Computed values

Calculations on CaCO3 (space group Pnma) (+2% biaxial strain in the (010) plane) with HSE06@PBE yield a calculated band gap of 6.85 eV.
Calculations on BiGa$_{2}$O$_{6}$Sc (space group R3, No. 146) (on the lattice of YBiGa2O6) with PW91 yield a calculated band gap of 2.56 eV.
With HSE06@PBE, we obtain for CdMg$_{2}$S$_{4}$Zn (space group Pm, No. 6) a calculated band gap of 3.14 eV.
With LDA+SOC, we obtain for Al$_{2}$O$_{6}$SrTa (space group P4/mmm, No. 123) (at 2 GPa) a calculated band gap of 0.00 eV.